crystal, case, theory, remark, transition level above valence band of 4H-SiC (0/-2) [eV]
interstitial O near the interfaces of SiO2 on 4H-SiC(0001) and (000-1), "0.6 Å into the amorphous SiO2 from interface 2, the C face, (000-1), of 4H-SiC against SiO2, bonded to 1 C + 2 Si at charge +2, bonded to 2 Si at charge -2", HISS, one site in one model; the same calculation in HSE06 missed its lab check, 3.31